Compound & Space group & Method & Result \\
\hline
Ag2HgGeTe2S2 & C2 & r²SCAN & mass density 6.19 g/cm3; energy relative to the most stable decomposition products 44 meV per atom; E_coh 2.76 eV per atom \\
tetragonal Sc4Mg3 & I4/mmm, #139 & PBEsol & mass density 2.59 g/cm3; energy relative to the most stable decomposition products 1 meV per atom; D(E_F) 1.22 per eV per atom \\